Simulation summary

HfZrO4 (HZO) in Pc, hafnium-site gold (AuHf), polar orthorhombic phase, Hf and Zr in alternate (001) planes, charge -2, spin 1/2, about C1 symmetry, nucleus: Au with 4 O at 2.09 to 2.24 Å, part of the defect and with the most spin by PBEsol on HSE06 geometries (remark: transition-metal guests' couplings missed their lab check; the orbital term is left out, and may be large) -> isotropic part of the ¹⁹⁷Au hyperfine tensor -122 MHz, ¹⁹⁷Au hyperfine anisotropy parameter (A∥ − a_iso)/2 -22.8 MHz
wurtzite gallium nitride in P63mc, gallium-site gold (AuGa), charge +1, spin 3/2, about C3v symmetry, nucleus: Au with 4 N at 2.12 Å, part of the defect and with the most spin by DD-PBE0 on HSE06 geometries (remark: transition-metal guests' couplings missed their lab check; the orbital term is left out, and may be large) -> isotropic part of the ¹⁹⁷Au hyperfine tensor -125 MHz, ¹⁹⁷Au hyperfine anisotropy parameter (A∥ − a_iso)/2 0.39 MHz
diamond cubic silicon, manganese at an interstitial site neighboring a gold substitutional (Mn(i)–Au(Si)), charge 0, spin 2, about Cs symmetry, nucleus: Au with 4 Si at 2.33 to 2.47 Å and 1 Mn at 2.54 Å, part of the defect, 2.54 Å from the atom with the most spin by PBEsol on HSE06 geometries (remark: transition-metal guests' couplings missed their lab check; sensitive to the k-mesh; rough, as it's sensitive to the k-mesh; the orbital term is left out, and may be large) -> isotropic part of the ¹⁹⁷Au hyperfine tensor 10.3 MHz, ¹⁹⁷Au hyperfine anisotropy parameter (A∥ − a_iso)/2 -2.18 MHz